| Crystal | Space group | Method | Remark | Mixing energy relative to YScInN₃ and AlScInN₃ in the Imm2 structure [meV/atom] |
|---|---|---|---|---|
| In₂Sc₂AlYN₆ | #5 | PBEsol | doubtful: it includes the strain energy of another functional's geometry | 19.12 |